crystal; symmetry; system; theory; remark; impurity solution energy relative to its pure element [eV]
Mo₄ZrSc; No. 216; dilute Al impurity; r²SCAN; "it replaces Mo; with a chemical potential of 0.0 eV for the replaced atom"; -0.49
Zr₃Ge; No. 86; dilute boron on the germanium site; r²SCAN; with a chemical potential of -2.42 eV for the replaced atom; -0.78
LaAlGe (lanthanum aluminum germanide); No. 109; dilute Hf impurity; r²SCAN; "it replaces La; with a chemical potential of -2.07 eV for the replaced atom"; 0.54
Ti₅Si; No. 155; dilute Au impurity; r²SCAN; "it replaces Si; with a chemical potential of -2.14 eV for the replaced atom"; -1.16